DFT results

At the DFT-r2SCAN level, Sr$_{3}$RhZn$_{2}$ (Pnma, no. 62) shows a mean Bader charge on strontium atoms of 1.22 e, a mean Bader charge on rhodium atoms of -1.58 e and a mean Bader charge on zinc atoms of -1.05 e.

According to DFT-r2SCAN, Sr2LaTaO6 (C2/m) has an atomic volume of 15.2 Å^3/atom.

At the DFT-r2SCAN level, YCuF$_{5}$ (C2/c, no. 15) shows a hole effective mass along the b axis of 3.5 m_0 and a hole effective mass along the c axis of 30 m_0.

At the DFT-r2SCAN level, Co5Ni4Pt4 (I4/m) shows a Co 3d contribution to N(E$_{F}$) in states per eV per Co atom of 0.81, a Ni 3d contribution to N(E$_{F}$) in states per eV per Ni atom of 1.17 and a Pt 5d contribution to N(E$_{F}$) in states per eV per Pt atom of 0.41.